With DFT-PBE, we obtain for BiInSr in P6₃/mmc (on the lattice of SrAgBi) an average nearest-neighbor distance of 3.102 Å and an average of the 3 shortest interatomic distances from the In site of 2.853 Å.
With DFT-PBEsol, we obtain for a sheet of S₂V (-3% uniaxial strain in its plane, at right angles to a shortest lattice vector) an average nearest-neighbor distance of 2.312 Å, a vertical height h between the lowest and highest atoms of 2.984 Å, a minimum distance from S to its nearest neighbors of 2.312 Å, a largest S–ligand distance in the first coordination shell of 2.333 Å and a transverse in-plane strain ε_trans of 0.911 %.
With PBE+D3(BJ), we obtain for ordered W₀.₂₅Mo₀.₇₅S₂ in Imm2 (+2% biaxial strain in the (010) plane, other dimensions held) an average nearest-neighbor distance of 2.414 Å, a minimum distance from S to its nearest neighbors of 2.411 Å and a largest S–ligand distance in the first coordination shell of 2.423 Å.
With DFT-r2SCAN, we obtain for IrRu₃ in Pmm2 (+1.5% biaxial strain in the (010) plane, other dimensions held) an average nearest-neighbor distance of 2.669 Å, a minimum distance from Ir to its nearest neighbors of 2.675 Å and a largest Ir–ligand distance in the first coordination shell of 2.760 Å.
With rev-vdW-DF2, we obtain for BrGaS in Pmmn (on the lattice of CrSBr) an average nearest-neighbor distance of 2.438 Å and an average of the 6 shortest interatomic distances from the Ga site of 2.463 Å.
With DFT-r2SCAN, we obtain for MoRu2Ni2Al4 in P3m1 (on the lattice of MoRu2Pt2Al4) an average nearest-neighbor distance of 2.477 Å and an average of the 8 shortest interatomic distances from the Ni site of 2.531 Å.
With DFT-PBE, we obtain for a sheet of GeSe (on the lattice of SnSe) an average nearest-neighbor distance of 2.515 Å, a vertical height h between the lowest and highest atoms of 2.493 Å and an average of the 5 shortest interatomic distances from the Ge site of 2.980 Å.
Calculations on Au₃Ga₃Hf₂ in Amm2 (-2.4% uniaxial strain along [001], other dimensions held) with DFT-PBEsol yield an average nearest-neighbor distance of 2.797 Å, a minimum distance from Ga to its nearest neighbors of 2.785 Å and a largest Ga–ligand distance in the first coordination shell of 3.152 Å.
Calculations on ordered Ba₀.₅Ca₀.₅TiO₃ in P4/mmm (+1.6% uniaxial strain along [110], other dimensions held) with DFT-r2SCAN yield an average nearest-neighbor distance of 2.114 Å, a minimum distance from Ba to its nearest neighbors of 2.779 Å and a largest Ba–ligand distance in the first coordination shell of 2.865 Å.
Calculations on InGaSb2N4 in P3m1 (on the lattice of InGaAl2N4) with DFT-PBEsol yield an average nearest-neighbor distance of 1.928 Å and an average of the 4 shortest interatomic distances from the Sb site of 2.081 Å.
Calculations on Al₂AsN in Pm (on the lattice of Ga2NAs) with DFT-PBEsol yield an average nearest-neighbor distance of 2.059 Å and an average Al-site bond length (first coordination sphere) of 2.051 Å.
With DFT-PBE, we obtain for a sheet of BiSbS3 an average nearest-neighbor distance of 2.649 Å, a vertical height h between the lowest and highest atoms of 6.569 Å, a lattice parameter a of 3.973 Å, a unit cell dimension b of 7.071 Å and an average S-site bond length (first coordination sphere) of 2.853 Å.
Calculations on ordered Sn₀.₅Ge₀.₅Se₀.₂₅Te₀.₇₅ in Cm (-3% uniaxial strain along [001], other dimensions held) with DFT-PBE yield an average nearest-neighbor distance of 2.884 Å, a minimum distance from Ge to its nearest neighbors of 2.858 Å and a largest Ge–ligand distance in the first coordination shell of 3.280 Å.
With DFT-PBE, we obtain for Ag₁₁CuSn₄ in Pm (-3% biaxial strain in the (001) plane, other dimensions held) an average nearest-neighbor distance of 2.873 Å, a minimum distance from Ag to its nearest neighbors of 2.830 Å and a largest Ag–ligand distance in the first coordination shell of 3.131 Å.
With DFT-r2SCAN, we obtain for In2O3 in Pbca (+1.5% shear strain between [100] and [001]) an average nearest-neighbor distance of 2.128 Å, a minimum distance from O to its nearest neighbors of 2.107 Å and a largest O–ligand distance in the first coordination shell of 2.288 Å.
Calculations on FeNi₇ in Cmmm (+2.4% uniaxial strain along [001], other dimensions held) with DFT-PBEsol yield an average nearest-neighbor distance of 2.457 Å, a minimum distance from Fe to its nearest neighbors of 2.457 Å and a largest Fe–ligand distance in the first coordination shell of 2.517 Å.